DFT results

Crystal & Space group & Case & Method & Remark & Result & experimental value \\
\hline
Zr2Se & P-3m1 & - & r2SCAN meta-GGA & - & density of states within about 0.2 eV of the Fermi level 0.323 states/eV per atom; mean Fermi velocity 2.992 10⁵ m/s & - \\
Ba2NiLi & R3m & - & DFT-LDA & - & density of states within about 0.2 eV of the Fermi level 1.009 states/eV per atom; mean Fermi velocity 2.412 10⁵ m/s & - \\
Mo-Ru-Ag-Al compound Mo2Ru4AgAl & R-3m, #166 & -3.6% [0001] uniaxial strain, lateral dimensions fixed & DFT-LDA & - & density of states within about 0.2 eV of the Fermi level 0.349 states/eV per atom & - \\
Al5As2Sb3 & R-3m, #166 & - & r²SCAN-L & - & density of states within about 0.2 eV of the Fermi level 0.416 states/eV per atom & - \\
MgSe2 & R-3m & +2.4% biaxial strain in the (0001) plane & DFT-LDA & - & density of states within about 0.2 eV of the Fermi level 0.129 states/eV per atom; energy relative to the unstrained cell 7.651 meV/atom; mean in-plane stress, positive in tension 2.005 GPa & - \\
Hf-Sn compound Hf2Sn & I4/mcm, #140 & - & HSE06 hybrid DFT & - & density of states within about 0.2 eV of the Fermi level 0.332 states/eV per atom & - \\
Hf-Zn-Ni-Al compound HfZnNiAl & F-43m, #216 & - & MS-PBEl & - & density of states within about 0.2 eV of the Fermi level 0.358 states/eV per atom; mean Fermi velocity 6.292 10⁵ m/s & - \\
Au2CdGeTe4 & I-42m, #121 & in the unit cell of Au2CdSiTe4 & OFR2 & - & density of states within about 0.2 eV of the Fermi level 0.091 states/eV per atom & - \\
L12 FePd3 & Pm-3m & at 7.5 GPa & WC & - & density of states within about 0.2 eV of the Fermi level 0.927 states/eV per atom; mean Fermi velocity 2.971 10⁵ m/s; spin polarisation near the Fermi level -49.16 %; largest spin moment on one atom 3.288 μB & FePd3 (Cu3Au type, Pm-3m) at ambient pressure: ordered moment = 2.72 μB (for Fe, ordered state) \\
Nb-Ru-Ir compound Nb2Ru5Ir & Amm2, #38 & - & HSEsol & - & density of states within about 0.2 eV of the Fermi level 0.825 states/eV per atom & - \\
In-Cu-Sn compound InCuSn & F-43m, #216 & - & HSEsol & - & density of states within about 0.2 eV of the Fermi level 0.309 states/eV per atom; mean Fermi velocity 13.15 10⁵ m/s; shear modulus (Hill average) 27.27 GPa; Young's modulus (Hill average) 72.73 GPa; elastic constant C11 112.4 GPa; elastic constant C12 52.95 GPa & - \\
YGeS & P4/nmm, #129 & - & r2SCAN meta-GGA & - & density of states within about 0.2 eV of the Fermi level 0.297 states/eV per atom; Drude plasma energy (mean over directions) 5.582 eV; Drude plasma energy (in the basal plane) 6.783 eV; Drude plasma energy (along c) 1.206 eV; resistivity times mean free path, ρλ (mean over directions) 16.77 10⁻¹⁶ Ω m²; resistivity times mean free path, ρλ (in the basal plane) 11.59 10⁻¹⁶ Ω m² & - \\
Cd-Zn compound CdZn8 & I4/mmm, #139 & - & DFT (PBEsol) & - & density of states within about 0.2 eV of the Fermi level 0.324 states/eV per atom & - \\
rubidium silver telluride Rb3AgTe & P63/m, #176 & - & r2SCAN meta-GGA & doubtful & density of states within about 0.2 eV of the Fermi level 0.415 states/eV per atom & - \\
Mn2Pt3 & I4/mmm & - & PBEsol+SOC & not the ground state & density of states within about 0.2 eV of the Fermi level 0.844 states/eV per atom; largest spin moment on one atom 3.556 μB; largest orbital moment on one atom, in size 0.045 μB & - \\
Ba-Sr-Mg compound BaSr2Mg & P4/mmm, #123 & - & r2SCAN meta-GGA & - & density of states within about 0.2 eV of the Fermi level 1.285 states/eV per atom; mean Fermi velocity 2.841 10⁵ m/s; Drude plasma energy (mean over directions) 2.842 eV; Drude plasma energy (in the basal plane) 2.774 eV; Drude plasma energy (along c) 2.974 eV; resistivity times mean free path, ρλ (mean over directions) 23.71 10⁻¹⁶ Ω m² & - \\